{"compound": "second intermediate in the aqueous cleavage of the Si-O bond of Si(OH)2-O in the ring Si(OH)2O(SiH2O)3 (a cluster model of SiO2) by HF", "system": "3 further explicit waters, etchant at 1 mol/L, associative path; at this point: adduct", "method": "ωB97M-V/SMD//B3LYP-D4", "Wiberg bond index of the Si–O bond to the leaving group": 0.34, "IAO net charge q(Si) of the central atom [e]": 1.93, "net atomic charge of the leaving O from IAO population analysis [e]": -0.86, "Si-F WBO (newly formed bond)": 0.54}
{"compound": "the second transition state in the aqueous cleavage of the Si-O bond of Si(OSiH3)3-OSiH3 (a cluster model of SiO2) by OH⁻", "system": "3 further explicit waters, etchant at 1 mol/L, associative path; at this point: Si-O breaks", "method": "ωB97M-V/SMD//B3LYP-D4", "Wiberg bond index of the Si–O bond to the leaving group": 0.17, "IAO net charge q(Si) of the central atom [e]": 1.89, "net atomic charge of the leaving O from IAO population analysis [e]": -1.04}
{"compound": "second intermediate in the aqueous cleavage of the Si-O bond of Si(OH)F2-OSiH3 (a cluster model of SiO2) by H2O2 (keeping its O-O bond)", "system": "3 further explicit waters, etchant at 1 mol/L, associative path; at this point: adduct", "method": "ωB97M-V/SMD//B3LYP-D4", "Wiberg bond index of the Si–O bond to the leaving group": 0.41, "IAO net charge q(Si) of the central atom [e]": 1.97, "net atomic charge of the leaving O from IAO population analysis [e]": -0.85}
{"compound": "SiF3–OSi(OSiH3)3 molecule in water", "system": "dash indicates the target bond, before onset of attack", "method": "ωB97M-V/SMD//B3LYP-D4", "Wiberg bond index of the Si–O bond to the leaving group": 0.79, "IAO net charge q(Si) of the central atom [e]": 2.15, "net atomic charge of the leaving O from IAO population analysis [e]": -1.02, "energy of the highest occupied molecular orbital [eV]": -11.067, "E_LUMO (possibly a diffuse state) [eV]": 0.544}
{"compound": "the third transition state in the aqueous cleavage of the Si-O bond of Si(NH2)2(OH)-OSiH3 (a cluster model of silicon oxynitride) by HF2⁻", "system": "3 further explicit waters, etchant at 1 mol/L, associative path; at this point: 2 H transfers", "method": "ωB97M-V/SMD//B3LYP-D4", "Wiberg bond index of the Si–O bond to the leaving group": 0.56, "IAO net charge q(Si) of the central atom [e]": 1.82, "net atomic charge of the leaving O from IAO population analysis [e]": -1.05}
{"compound": "first intermediate in the aqueous cleavage of the Si-O bond of Si(OSiH3)F2-OSiH3 (a cluster model of SiO2) by HF with H3O⁺", "system": "3 further explicit waters, etchant at 1 mol/L, its parts already together, associative path; at this point: adduct", "method": "ωB97M-V/SMD//B3LYP-D4", "Wiberg bond index of the Si–O bond to the leaving group": 0.64, "IAO net charge q(Si) of the central atom [e]": 2.00, "net atomic charge of the leaving O from IAO population analysis [e]": -0.98}
{"compound": "second transition state in the aqueous cleavage of the Si-O bond of Si(OH)3-OH by HF with H3PO4", "system": "3 further explicit waters, etchant at 1 mol/L, its parts already together, associative path; at this point: H transfer", "method": "ωB97M-V/SMD//B3LYP-D4", "Wiberg bond index of the Si–O bond to the leaving group": 0.48, "IAO net charge q(Si) of the central atom [e]": 1.92, "net atomic charge of the leaving O from IAO population analysis [e]": -0.80}
{"compound": "second intermediate in the aqueous cleavage of the Si-O bond of Si(OH)F2-OSiH3 (a cluster model of SiO2) by two HF", "system": "3 further explicit waters, etchant at 1 mol/L, its parts already together, associative path; at this point: adduct", "method": "ωB97M-V/SMD//B3LYP-D4", "Wiberg bond index of the Si–O bond to the leaving group": 0.41, "IAO net charge q(Si) of the central atom [e]": 2.03, "net atomic charge of the leaving O from IAO population analysis [e]": -0.85}
{"compound": "third transition state in the aqueous cleavage of the Si-O bond of Si(OSiH3)2(OH)-OSiH3 (a cluster model of SiO2) by water (helped by H2SO4)", "system": "3 further explicit waters, etchant at 1 mol/L, its parts already together, associative path; at this point: Si-O breaks and H transfer", "method": "ωB97M-V/SMD//B3LYP-D4", "Wiberg bond index of the Si–O bond to the leaving group": 0.35, "IAO net charge q(Si) of the central atom [e]": 1.89, "net atomic charge of the leaving O from IAO population analysis [e]": -0.83}
{"compound": "the second transition state in the aqueous cleavage of the Si-O bond of Si(OH)3-OSi(OH)3 (a cluster model of SiO2) by HF2⁻", "system": "no further explicit waters, etchant at 1 mol/L, associative path; at this point: Si-O breaks and H transfer", "method": "ωB97M-V/SMD//B3LYP-D4", "Wiberg bond index of the Si–O bond to the leaving group": 0.27, "IAO net charge q(Si) of the central atom [e]": 1.94, "net atomic charge of the leaving O from IAO population analysis [e]": -0.99}
{"compound": "the intermediate in the aqueous cleavage of the Si-O bond of Si(CH2Cl)(OH)2-OSiH3 (a cluster model of a low-k film or a silane's monolayer) by H3PO4", "system": "3 further explicit waters, etchant at 1 mol/L, associative path; at this point: adduct", "method": "ωB97M-V/SMD//B3LYP-D4", "Wiberg bond index of the Si–O bond to the leaving group": 0.69, "IAO net charge q(Si) of the central atom [e]": 1.78, "net atomic charge of the leaving O from IAO population analysis [e]": -1.02}
{"compound": "the first transition state in the aqueous cleavage of the Si-O bond of Si(OH)2-O in the ring Si(OH)2O(SiH2O)2 (a cluster model of strained SiO2) by water", "system": "3 further explicit waters, in pure water, associative path; at this point: Si-O forms", "method": "ωB97M-V/SMD//B3LYP-D4", "Wiberg bond index of the Si–O bond to the leaving group": 0.69, "IAO net charge q(Si) of the central atom [e]": 1.89, "net atomic charge of the leaving O from IAO population analysis [e]": -1.02, "Wiberg index of the developing Si···O bond": 0.23}